formula  space group  method  remark  result  experimental value
K<sub>2</sub>VCl<sub>3</sub>F  Immm, No. 71  r2SCAN+D3(BJ)-ATM  not the ground state  calculated VBM–CBM gap 1.25 eV  -
ScZr<sub>2</sub>Ga<sub>6</sub>  P6/mmm, No. 191  PET-OMat-S (machine-learned potential)  doubtful: it relaxed to a cell whose proportions differ from the given one's by over 8%  cell volume per atom 17.9 Å^3/atom  -
InGaNAs  Pmc2<sub>1</sub>, No. 26  rMS-RPBEl  -  cell volume per atom 19.1 Å^3/atom  -
ScCuSe2  C2/m  DFT-PBEsol  -  Hill-averaged shear modulus G<sub>H</sub> 33.92 GPa; Hill-averaged Young's modulus 86.36 GPa; Poisson's ratio from the Hill-averaged bulk and shear moduli 0.273; isotropic aggregate V<sub>P</sub> 4.424 km s⁻¹; aggregate shear-wave velocity V<sub>S</sub> 2.473 km s⁻¹  -
dicalcium stannate  Imma, No. 74  DFT-HSE06  -  calculated direct gap E<sub>g</sub>,dir 4.214 eV  Ca2SnO4 (Pbam): band gap 5.05 eV
Al3BP3Sb  P3m1  DFT-PBEsol  without LO-TO splitting  highest optical phonon frequency at Γ 532 cm^-1  -
MgLa<sub>2</sub>SiO<sub>6</sub>  I4/m, No. 87  DFT-HSE06  -  calculated VBM–CBM gap 4.94 eV  -
H<sub>2</sub>AlBr<sub>5</sub>  P1, No. 1  MGGAC  -  effective mass of electrons 0.50 mₑ  -